Computed values

Within RPBE, BaSrZrTiO6 (space group Pm) (1 + 1 superlattice) is found to have a calculated VBM–CBM gap of 2.6 eV.
Within LDA, rhombohedral Hf₃CN (space group R32) is found to have a calculated VBM–CBM gap of 0.0 eV.
MnP-type PdGe (space group Pnma) was studied in rVV10, where its calculated VBM–CBM gap equals 0.0 eV.
Within PBEsol, AgIn (space group C2/m) is found to have a calculated VBM–CBM gap of 0.0 eV.
A nanosheet of BN (two layers, turned 180°, N over a hollow) was studied in HSE06 (remark: doubtful: the step to a band edge, which was taken from another method's bands, may not hold here), where its calculated VBM–CBM gap equals 5.5 eV.
Within PBEsol, In2Al2As3Sb (space group C2) is found to have a calculated VBM–CBM gap of 0.5 eV.
Within HSE06, a nanosheet of InS is found to have a calculated VBM–CBM gap of 2.8 eV.
Within LDA, SnGe2 (space group Imma) is found to have a calculated VBM–CBM gap of 0.0 eV.
orthorhombic Ga₃Al₃P₂As₄ (space group Pmn2₁) (2 + 2 superlattice) was studied in HSE06@PBE, where its calculated VBM–CBM gap equals 2.1 eV.
Within GLLB-SC, a nanosheet of WS₂ (two layers, parallel, S over W) is found to have a calculated VBM–CBM gap of 2.0 eV.
Within LDA, hexagonal SnAgY (space group P6₃mc) is found to have a calculated VBM–CBM gap of 0.0 eV.
Within TPSS, tetragonal AgNaO (space group P-42m) (2 + 2 superlattice) is found to have a calculated VBM–CBM gap of 0.8 eV.
A nanosheet of AsSbSe₂Te (two layers, turned 180°, Se over Te) was studied in LDA (remark: doubtful: the k-points may have missed a band edge, or a crossing of bands), where its calculated VBM–CBM gap equals 0.4 eV.
Within r2SCAN, AlAs is found to have a calculated VBM–CBM gap of 1.8 eV. Experiment gives it a band gap of 2.16 eV (298 K).
Within LDA, a sheet of MoSSe (two layers, parallel, Se over Mo) is found to have a calculated VBM–CBM gap of 0.8 eV.
Within PBEsol, tetragonal WGeSi (space group I4mm) is found to have a calculated VBM–CBM gap of 0.0 eV.